Calculated properties

* (11-20) CoAg surface (R-3m), 5.3-Å-thick slab: DFT (PBEsol) average nearest-neighbour interatomic distance 2.429 Å, distance between the top and bottom atomic planes of the slab 4.227 Å, shortest interatomic distance 2.262 Å
* Mn2P2Se5S, sheet: DFT (PBEsol) (remark: not the ground state) average nearest-neighbour interatomic distance 2.244 Å, geometric thickness (center to center of the outermost atoms) 3.354 Å, lattice constant a 6.164 Å, cell parameter along the b axis 10.72 Å, average distance from Se to the nearest atom 2.215 Å, average distance from S to the nearest atom 2.055 Å
* BiAsO4 (I41/a), (001) surface, 11.6 Å film: DFT (PBEsol) average nearest-neighbour interatomic distance 1.834 Å, distance between the top and bottom atomic planes of the slab 10.49 Å, shortest interatomic distance 1.697 Å
* titanium monosilicide, (110) film, ≈7 Å thick, Si → B substitution at the outermost Si sites: DFT (PBE) average nearest-neighbour interatomic distance 2.276 Å, geometric thickness (center to center of the outermost atoms) 4.811 Å, nearest-neighbor distance between a substituted site and the rest of the film 2.119 Å
* GaAl2PAs2 (Imm2), (010) surface, 12.0 Å film: DFT (PBE) average nearest-neighbour interatomic distance 2.409 Å, distance between the top and bottom atomic planes of the slab 10.50 Å, shortest interatomic distance 2.354 Å
* (001) alpha-Sr2VO4 surface (I4/mmm), 19.1-Å-thick slab: DFT (PBE) average nearest-neighbour interatomic distance 2.123 Å, distance between the top and bottom atomic planes of the slab 16.77 Å, shortest interatomic distance 1.915 Å
* elemental antimony, (0001) film, ≈11 Å thick, Sb → Sn substitution at the outermost Sb sites: DFT (PBEsol) average nearest-neighbour interatomic distance 2.912 Å, geometric thickness (center to center of the outermost atoms) 8.943 Å, nearest-neighbor distance between a substituted site and the rest of the film 2.897 Å
* ordered In0.5Ga0.5Te (P63mc), sheet, 3-layer slab: PBE+D3(BJ) average nearest-neighbour interatomic distance 2.690 Å, geometric thickness (center to center of the outermost atoms) 22.44 Å, mean interlayer d-spacing 8.559 Å
* (10-10) VMoAs2 surface (P-3m1), 11.4-Å-thick slab: DFT (PBE) average nearest-neighbour interatomic distance 2.469 Å, distance between the top and bottom atomic planes of the slab 10.67 Å, shortest interatomic distance 2.379 Å
* (11-20) ordered Ge2.5Si0.5C surface (P3m1), 9.0-Å-thick slab: DFT (PBEsol) average nearest-neighbour interatomic distance 2.127 Å, distance between the top and bottom atomic planes of the slab 8.773 Å, shortest interatomic distance 1.876 Å
* (11-20) ordered Ga0.5Al0.5As0.5Sb0.5 surface (R3m), 4.1-Å-thick slab: DFT-LDA average nearest-neighbour interatomic distance 2.440 Å, distance between the top and bottom atomic planes of the slab 2.853 Å, shortest interatomic distance 2.389 Å
* In2NAs (R3m), (11-20) surface, 7.7 Å film: DFT (PBEsol) average nearest-neighbour interatomic distance 2.245 Å, distance between the top and bottom atomic planes of the slab 7.140 Å, shortest interatomic distance 2.090 Å
* (010) ordered Sn0.2Ge0.8Te surface (Cm), 8.4-Å-thick slab: DFT (PBEsol) average nearest-neighbour interatomic distance 2.797 Å, distance between the top and bottom atomic planes of the slab 6.671 Å, shortest interatomic distance 2.771 Å
* Li4Cl3Br (C2/m), (010) surface, 9.1 Å film: DFT (PBEsol) average nearest-neighbour interatomic distance 2.439 Å, distance between the top and bottom atomic planes of the slab 7.654 Å, shortest interatomic distance 2.363 Å
* (100) Ir2Pd surface (I4/mmm), 5.5-Å-thick slab: DFT (PBE) average nearest-neighbour interatomic distance 2.634 Å, distance between the top and bottom atomic planes of the slab 3.958 Å, shortest interatomic distance 2.600 Å
* (110) L10 NiZn surface (P4/mmm), 5.8-Å-thick slab: DFT (PBE) average nearest-neighbour interatomic distance 2.477 Å, distance between the top and bottom atomic planes of the slab 3.999 Å, shortest interatomic distance 2.421 Å
* (110) rock-salt zirconium mononitride surface, 9.7-Å-thick slab: DFT (PBEsol) average nearest-neighbour interatomic distance 2.202 Å, distance between the top and bottom atomic planes of the slab 7.895 Å, shortest interatomic distance 2.159 Å
* vacancy-ordered double perovskite cesium hexachlorostannate(IV), (111)-oriented surface, 17.9-Å-thick slab: r2SCAN meta-GGA average nearest-neighbour interatomic distance 2.724 Å, distance between the top and bottom atomic planes of the slab 14.95 Å, shortest interatomic distance 2.446 Å
* zinc-blende NbN (F-43m), (110) surface, 10.1 Å film: DFT (PBE) average nearest-neighbour interatomic distance 2.019 Å, distance between the top and bottom atomic planes of the slab 8.785 Å, shortest interatomic distance 1.954 Å
* (010) In2Al2N3As surface (Cm), 3.5-Å-thick slab: DFT (PBEsol) average nearest-neighbour interatomic distance 1.938 Å, distance between the top and bottom atomic planes of the slab 4.547 Å, shortest interatomic distance 1.784 Å
* NiCoPtAl3 (P4mm), (110) surface, 4.1 Å film: DFT (PBE) average nearest-neighbour interatomic distance 2.487 Å, distance between the top and bottom atomic planes of the slab 2.216 Å, shortest interatomic distance 2.458 Å
* (001) A15 tantalum metal surface, 8.5-Å-thick slab: DFT (PBEsol) average nearest-neighbour interatomic distance 2.629 Å, distance between the top and bottom atomic planes of the slab 7.699 Å, shortest interatomic distance 2.521 Å
* B2 FeRh (Pm-3m), (110) surface, 6.3 Å film: DFT (PBEsol) average nearest-neighbour interatomic distance 2.528 Å, distance between the top and bottom atomic planes of the slab 4.267 Å, shortest interatomic distance 2.487 Å
* (0001) Cu3Sn surface (P63/mmc), 8.6-Å-thick slab: DFT (PBE) average nearest-neighbour interatomic distance 2.642 Å, distance between the top and bottom atomic planes of the slab 6.830 Å, shortest interatomic distance 2.586 Å
* Hf2ZrTi2S10 (C2), sheet, 1 layer: PBE+D3(BJ) average nearest-neighbour interatomic distance 2.464 Å, geometric thickness (center to center of the outermost atoms) 2.910 Å, lattice constant a 6.120 Å, cell parameter along the b axis 17.66 Å
* (010) ordered Cd0.6Zn0.4S surface (Cm), 8.1-Å-thick slab: DFT (PBE) average nearest-neighbour interatomic distance 2.388 Å, distance between the top and bottom atomic planes of the slab 6.621 Å, shortest interatomic distance 2.280 Å
* HfSTe (P3m1), sheet, thickness 1 layer: PBE+D3(BJ) average nearest-neighbour interatomic distance 2.655 Å, geometric thickness (center to center of the outermost atoms) 3.226 Å, lattice constant a 3.758 Å
* Mn2CdSi (P4/mmm), (110) surface, 3.9 Å film: DFT (PBEsol) average nearest-neighbour interatomic distance 2.521 Å, distance between the top and bottom atomic planes of the slab 2.404 Å, shortest interatomic distance 2.403 Å
* (100) LiMnAs surface (P4/nmm), 9.6-Å-thick slab: DFT (PBEsol) (remark: not the ground state) average nearest-neighbour interatomic distance 2.395 Å, distance between the top and bottom atomic planes of the slab 8.141 Å, shortest interatomic distance 2.299 Å
* (001) Pt2Ni3 surface (C2/m), 12.4-Å-thick slab: DFT (PBEsol) average nearest-neighbour interatomic distance 2.498 Å, distance between the top and bottom atomic planes of the slab 11.24 Å, shortest interatomic distance 2.452 Å
* (010) tantalum(V) oxide surface (Pmmn), 13.1-Å-thick slab: DFT (PBE) average nearest-neighbour interatomic distance 1.933 Å, distance between the top and bottom atomic planes of the slab 11.08 Å, shortest interatomic distance 1.894 Å
* (010) HfPtSi surface (Pnma), 7.7-Å-thick slab: DFT (PBEsol) average nearest-neighbour interatomic distance 2.514 Å, distance between the top and bottom atomic planes of the slab 6.231 Å, shortest interatomic distance 2.359 Å